crystal; case; method; remark; intensity-weighted band center in the harmonic approximation [cm^-1]; harmonic frequency with H replaced by D [cm^-1]
α-cristobalite SiO2(101) with 4.9 single silanols per nm²; "band of the O-H stretch of weakly hydrogen-bonded OH bonded to Si (the lower in wavenumber of 2 such; 2 modes per cell) at the reacting site before the step O-H* + Mo(NtBu)2(NMe2)2 → O-Mo(NtBu)2(NMe2)* + HNMe2, 1.6 nm² cell"; r2SCAN+rVV10; such values missed their lab check in r2SCAN+rVV10; 3697; 2693